First-principles data

r²SCAN run on Si dangling bond (backed by three O) with Sb in place of the Si near the interface of SiO2 on Si0.5Ge0.5(001) strained to Si, depth in a-SiO2 = 3.2 Å, relative to interface 2 (remark: one site in one model; shallow levels aren't counted) finished: thermodynamically stable charge state for all Fermi levels in the Si0.5Ge0.5 gap = 0.00 e